Simulation summary

[GGA-PBEsol] Mn2CoNi (P4/mmm): net magnetic moment μ = 2.17 Bohr magnetons per atom